Simulation summary

CdZnMoWO8 (P2) was studied in DFT-PBEsol, where its mean separation ⟨d⟩ between tungsten and its 4 closest neighbors equals 1.847 angstrom and its mean separation ⟨d⟩ between molybdenum and its 4 closest neighbors equals 1.854 angstrom.